iridium monosilicide (IrSi) (#62), iodine diffusing interstitially, at rest I takes a site of Si and pushes that atom out, at the highest saddle for diffusion within the (100) plane, I next to 2 Ir and 5 Si, host Ir/Si displaced off the lattice sites
functional: r2SCAN
I LVM energy (lowest of 3 modes, fixed host): 20 meV
second-lowest of the three local vibrational mode energies of I (host atoms fixed): 26 meV
ħω_max of the three I modes (fixed host): 28 meV